Calculated properties

[r2SCAN meta-GGA] Mg2HgZnO4(010) surface [Amm2, orthorhombic], 15.9 Å thick: mean NN distance = 1.972 Å, vertical distance between the film's topmost and bottommost nuclei = 14.75 Å, minimum nearest-neighbour distance = 1.876 Å
[DFT (PBE)] VSn2(010) surface [Fddd, orthorhombic], 7.1 Å thick: mean NN distance = 2.690 Å, vertical distance between the film's topmost and bottommost nuclei = 6.098 Å, minimum nearest-neighbour distance = 2.563 Å
[DFT (PBEsol)] Heusler ZrCo2Sn(110) surface, 4.4 Å thick: mean NN distance = 2.442 Å, vertical distance between the film's topmost and bottommost nuclei = 2.407 Å, minimum nearest-neighbour distance = 2.388 Å
[DFT (PBEsol)] α-zinc chloride(110) surface, 9.7 Å thick: mean NN distance = 2.213 Å, vertical distance between the film's topmost and bottommost nuclei = 9.080 Å, minimum nearest-neighbour distance = 2.096 Å
[PBE+D3(BJ)] PdTa2S4Se2 [Cm, monoclinic], sheet, 2L: mean NN distance = 2.434 Å, distance between the outermost atomic planes = 9.720 Å, average spacing between neighboring layers = 5.904 Å
[DFT (PBE)] bismuth telluride, sheet: mean NN distance = 3.003 Å, distance between the outermost atomic planes = 6.582 Å, cell length a = 4.414 Å, b = 11.08 Å, Bi–neighbour distance averaged over the 3 closest atoms = 3.041 Å
[DFT-LDA] C54 TiSi2 [Fddd], (100) surface, 3.6 Å film: mean NN distance = 2.430 Å, vertical distance between the film's topmost and bottommost nuclei = 2.196 Å, minimum nearest-neighbour distance = 2.416 Å
[DFT-LDA] In3NAs2(11-20) surface [P3m1, trigonal], 4.0 Å thick: mean NN distance = 2.308 Å, vertical distance between the film's topmost and bottommost nuclei = 3.023 Å, minimum nearest-neighbour distance = 2.051 Å
[DFT (PBEsol)] europium monoxide, (110) film, thickness ≈ 9 Å, Gd substituted for the outermost Eu: mean NN distance = 2.368 Å, distance between the outermost atomic planes = 6.957 Å, substituent–host NN distance in the slab = 2.368 Å
[DFT (PBE)] Sr-122(101) surface [I4/mmm, tetragonal], 7.5 Å thick: mean NN distance = 2.504 Å, vertical distance between the film's topmost and bottommost nuclei = 6.403 Å, minimum nearest-neighbour distance = 2.315 Å
[DFT (PBEsol)] TiVS2, (010) film, thickness ≈ 12 Å, indices referred to the ordered cell, Cr substituted for the outermost Ti (remark: doubtful): mean NN distance = 2.297 Å, distance between the outermost atomic planes = 10.25 Å, substituent–host NN distance in the slab = 2.215 Å
[PBE+D3(BJ)] TaMoSe4 [Cm], sheet, 2 layers: mean NN distance = 2.556 Å, distance between the outermost atomic planes = 9.616 Å, average spacing between neighboring layers = 6.245 Å